Simulation summary

Crystal  Symmetry  Theory  Bulk modulus B0 [GPa]
NbW3  Fm-3m  DFT-PBEsol  291